MgAg<sub>6</sub> in No. 166 / r²SCAN / ε<sub>1</sub> at 633 nm -19 / imaginary relative permittivity (2nk) at 633 nm 1.6
Sr3SmRhO6 in R-3c / r²SCAN / ratio of bulk to shear moduli (K/G) 1.85 / longitudinal acoustic velocity 5.59 km/s / speed of sound (transverse waves) 3.14 km/s / Debye-averaged speed of sound 3.49 km/s / T<sub>Debye</sub> 426 K / minimum lattice contribution to the thermal conductivity 1.1 W/(m·K)
C<sub>12</sub>H<sub>12</sub>Cu<sub>2</sub>N<sub>8</sub> in No. 14 / r²SCAN+rVV10 / average net Bader charge per Cu atom 0.82 e / average net Bader charge per C atom 0.75 e / average net Bader charge per N atom -1.42 e / average net Bader charge per H atom 0.05 e
Nb4CoP in P4/mcc / r²SCAN / σ<sub>abs</sub>/V for a small spherical nanoparticle in water at λ = 400–700 nm 9.9 μm²/μm³ / σ<sub>abs</sub>/V for a small spherical nanoparticle in water at λ = 700–1350 nm 3.2 μm²/μm³
Sr<sub>6</sub>PtAu<sub>3</sub> in No. 14 / r²SCAN / bulk resistivity times mean free path along the axis where the product is largest 50.0 ×10⁻¹⁶ Ω m²
Nb3P2 in Pnma / r²SCAN / density of states at the Fermi level 0.52 per eV per atom
Li<sub>2</sub>InGaSe<sub>4</sub> in No. 82 / r²SCAN + SOC / SOC-induced split-off energy of the valence band 0.39 eV / valence-band spin-splitting energy 0.00 meV / k-linear spin-splitting coefficient of the valence band 0.10 eV Å / conduction-band spin splitting 0.00 meV
Mg5Bi in Cmmm / r²SCAN / ε<sub>1</sub> at 633 nm -18 / imaginary relative permittivity (2nk) at 633 nm 20